| Formula | Space group | Case | Functional | Result |
|---|---|---|---|---|
| Sc3Mg5 | No. 139 | - | r2SCAN | unit-cell parameter a 5.057 Å; c 14.32 Å; ρ_calc 2.325 g/cm3; nearest-neighbor distance averaged over all atoms 3.084 Å; separation of the closest pair of atoms 3.083 Å |
| CuBa2TeO6 | No. 139 | Nb substituting for Te (Nb_Te), substitution level 1/4 | HSE06 | substitutional energy -3.80 eV |